- CaB₂C₂ (space group I4/mcm, #140), point defect Gd_Ca, under the most favorable growth conditions for the defect: r2SCAN with HSE06 band edges (remark: further charges may be stable; Its formation energy is below zero at every Fermi level, so either the crystal takes up this defect in bulk, or a competing phase that would limit it isn't listed) E_form at the VBM (q = +1) -1.10 eV, E_form at the VBM (q = 0) -0.13 eV
- rutile SnO₂, point defect Kᵢ, under the most favorable growth conditions for the defect: r2SCAN with HSE06 band edges E_form at the VBM (q = +1) 3.09 eV, E_form at the VBM (q = 0) 5.90 eV